{"compound": "wurtzite GaN", "space_group": "P63mc", "system": "Mn on Ga's site next to Zn on Ga's site, charge -1, spin 2, about Cs symmetry, nucleus: Ga with 4 N at 1.93 to 1.95 Å, 3.21 Å from the atom with the most spin, mean of 2 alike", "method": "DD-PBE0 on HSE06 geometries", "remark": "the isotropic part lacks core polarization", "⁶⁹Ga isotropic hyperfine coupling [MHz]": 14.9, "Ga-69 dipolar hyperfine constant A_dip (A∥ = A_iso + 2A_dip) [MHz]": 0.84}